First-principles data

r²SCAN run on triclinic Ni₉Nb₃Ti₂Zr (space group #1) finished: calculated band gap = 0.00 eV
r²SCAN run on GeSiCSn (space group Cm), Ga substituting for Si (site 3 of 3), 16.7% Ga finished: density of states within about 0.4 eV of the Fermi level = 0.124 states/eV per atom
DFT-LDA run on monoclinic Sr₃Si₂As₄ (space group #15) (remark: doubtful: it includes the strain energy of another functional's geometry) finished: energy of formation = -0.93 eV per atom
r²SCAN run on hexagonal ordered Ba₀.₅Sr₀.₅O (space group #187) finished: calculated band gap = 3.15 eV
GW (G0W0 from r2SCAN) run on monoclinic ordered In₀.₆Al₀.₄Sb (space group #8), neutral Al on the In site (Al_In) (site 1 of 2), 30-atom cell finished: calculated widest gap near the Fermi level = 1.172 eV, calculated gap between filled and empty levels = 1.172 eV
r2SCAN+SOC run on trigonal Cu₂LaSrSb₂ (space group #164) finished: density of states within about 0.2 eV of the Fermi level = 0.344 states/eV per atom
GGA-PBEsol run on trigonal NbHf₄TiC₆ (space group #156), vanadium replacing Hf (site 1 of 4), 1 in 16 finished: substitution energy = 1.58 eV
HSEsol run on hexagonal Al₂Ti (space group #194) finished: density of states within about 0.4 eV of the Fermi level = 0.289 states/eV per atom
r²SCAN run on rhombohedral LaYSbBi (space group #160), Zr replacing La (Zr_La), 14.3% Zr finished: density of states within about 0.4 eV of the Fermi level = 0.170 states/eV per atom
HISS+SOC run on WTe₂, Se replacing Te (Se_Te) in a sheet, 4.17% Se finished: electron affinity = 3.51 eV
HSE run on TiMo3 (space group Cmmm), (010) surface, 9.0 Å film (remark: doubtful: it includes the strain energy of another functional's geometry) finished: surface energy = 2.89 J/m²
r2SCAN+rVV10 run on Ga2SiO5 (space group Cmcm), Ni substituting for Ga, 25% Ni finished: net spin moment of the cell = 1 μB, largest spin moment on one atom = 0.850 μB
rev-vdW-DF2 run on tetragonal PbAgCs₂BrCl₅ (space group #79) (remark: doubtful: it includes the strain energy of another functional's geometry) finished: energy of mixing from Cs2AgPbCl6 and Cs2AgPbBr6 in the I4/m structure = 2.923 meV/atom
GGA-PBEsol run on rock salt ScSe (space group #225) finished: density of states within about 0.4 eV of the Fermi level = 0.620 states/eV per atom
GGA-PBEsol run on tetragonal Co₃Fe₁₃ (space group #123), neutral Fe on the Co site (Fe_Co) (site 3 of 3), 32-atom cell finished: density of states within about 0.4 eV of the Fermi level = 0.826 states/eV per atom, spin polarisation near the Fermi level = 20.61 %, net spin moment of the cell = 71.4 μB, largest spin moment on one atom = 2.479 μB
vdW-DF-C09 run on orthorhombic Ag₂CaGeS₄ (space group #23) finished: mean electron mass = 0.24 electron masses
vdW-DF2 run on monoclinic AlAg₂ (space group #15), (110) facet, 8.2 Å film (remark: doubtful: a label or description may not fit the structure that was computed) finished: density of states within about 0.2 eV of the Fermi level = 0.242 states/eV per atom
HSE run on orthorhombic ordered Sn₀.₂₅Ge₀.₇₅ (space group #44), (010) facet, 13.7 Å film, hydrogen-capped (remark: doubtful) finished: calculated band gap = 0.21 eV
r²SCAN run on monoclinic V₃Ba₂O₉ (space group #4), La replacing Ba (La_Ba) (10-fold site), 1 in 4 finished: net spin moment of the cell = 3 μB, largest spin moment on one atom = 1.252 μB
HSE run on tetragonal Zn₂Ni₃W (space group #123), (101) facet, 12.9 Å film (remark: doubtful: it includes the strain energy of another functional's geometry) finished: surface energy = 2.30 J/m²
DD-r2SCANH run on orthorhombic ordered Cd₀.₂₅Zn₀.₇₅S₀.₅Se₀.₅ (space group #38), As replacing S (As_S) (next to 2 Cd and 2 Zn), 25% As (remark: doubtful: the run may have ended in a false, metastable or unconverged electronic or spin state) finished: calculated widest gap near the Fermi level = 1.409 eV, net spin moment of the cell = 0.037 μB, largest spin moment on one atom = 0.011 μB
PET-OMat-S (machine-learned potential) run on monoclinic Y₅CaSe₆ (space group #12), (010) facet, 12.1 Å film finished: surface energy = 0.80 J/m²
SOGGA11-X run on monoclinic Fe₂AsPSe₂ (space group #4) finished: calculated band gap = 2.50 eV
r2SCAN-L run on AlPd₄Sc₅, film, in (101) orientation,, about 10 Å thick ({510} on the underlying cubic axes), with Au for the outermost Pd finished: calculated band gap = 0.00 eV